Calculated properties

According to r2SCAN meta-GGA, Hf3AsS3 in P63/m has a volume of 23 Å³/atom.
According to r²SCANh, BaCd26S27 (barium cadmium sulfide) in Fm-3m has a volume of 21 Å³/atom.